First-principles data

BaCuO₂Br [No. 63] by r2SCAN meta-GGA → hole effective mass along c 1.1 m₀, effective mass of holes in the a direction 2.9 m₀, hole effective mass along [010] 5.0 m₀
Ba4ZrRu3O12 [R-3m] by r2SCAN meta-GGA → m_h* (ab plane) 9.3 m₀, hole effective mass along c 6.7 m₀
SrCdMn2F8 [Cmmm] by r²SCAN+U → effective mass of holes in the a direction 1.4 m₀
RbK₂AgF₆ [No. 14] by r2SCAN meta-GGA → hole effective mass along [010] 6.1 m₀, hole effective mass at 2° from the a axis 7.3 m₀, effective hole mass along a direction tilted 2° from the normal to the a–b plane 18 m₀
TlSbH₂F₈ [No. 12] by r²SCAN+rVV10 → m_h at 3° to [001] 2.4 m₀, hole effective mass along [010] 2.7 m₀, m* of holes at 3° from the normal to (100) 14 m₀
CrV₆Sb₃O₂₄ [No. 146] by r²SCAN+U → m_h* (ab plane) 42 m₀, hole effective mass along c 15 m₀
MnZrO₄ [No. 13] by r²SCAN+U → m_h at 6° to [001] 2.0 m₀, hole effective mass along [010] 8.4 m₀, m* of holes at 6° from the normal to (100) 12 m₀
Rb₂VCl₅F [No. 107] by r²SCAN+U+rVV10 → m_h* (ab plane) 9.6 m₀, hole effective mass along c 32 m₀
KPbAsF₆ [No. 143] by r²SCAN+rVV10 → m_h* (ab plane) 4.5 m₀, hole effective mass along c 3.5 m₀
CuIBr₃ [No. 2] by r²SCAN+rVV10 → effective hole mass along a direction 10 degrees from the crystallographic b axis 2.0 m₀, m* of holes at 15° from the normal to (100) 2.5 m₀
BaMo₂O₃(PO₄)(P₂O₇) [No. 9] by r²SCAN+U → hole effective mass at 7° from the a axis 1.3 m₀, hole effective mass along [010] 2.7 m₀, effective hole mass along a direction tilted 7° from the normal to the a–b plane 6.7 m₀
Cs₂LiRhH₆ [No. 164] by r2SCAN meta-GGA → m_h* (ab plane) 26 m₀